DFT results

BEEF-vdW gives trigonal LaScAg2Cd2P4 [P3m1] (superlattice with a 1 + 1 repeat) a directional harmonic mean hole mass ⟨1/mh*⟩⁻¹ of 0.208 m₀.

optB88-vdW predicts that monoclinic Li3AgH4S4 [P2] has a directional harmonic mean hole mass ⟨1/mh*⟩⁻¹ of 1.025 m₀.

mBJ gives Cd2ZnHgS4 [Pm] (1 + 1 superlattice) a directional harmonic mean hole mass ⟨1/mh*⟩⁻¹ of 0.525 m₀.

DFT-r2SCAN gives tetragonal ordered ReAl0.5Ga0.5Si [P4mm] (superlattice with a 1 + 1 repeat) (remark: doubtful) a directional harmonic mean hole mass ⟨1/mh*⟩⁻¹ of 0.251 m₀.

r²SCAN+D3(BJ) gives In2SeSH2 [P1] (1 + 1 superlattice) a directional harmonic mean hole mass ⟨1/mh*⟩⁻¹ of 2.473 m₀.

DFT-r2SCAN gives Cs2BiSbS4 [R3m] (2 + 2 superlattice) a directional harmonic mean hole mass ⟨1/mh*⟩⁻¹ of 1.913 m₀.

mBJ predicts that orthorhombic perovskite RbNbO3 (remark: doubtful) has a directional harmonic mean hole mass ⟨1/mh*⟩⁻¹ of 2.041 m₀.

DFT-PBEsol predicts that trigonal scandium silver cadmium phosphide (ScAgCdP2) [P3m1] (remark: doubtful: the gap is so narrow that the bands may be inverted) has a directional harmonic mean hole mass ⟨1/mh*⟩⁻¹ of 0.150 m₀.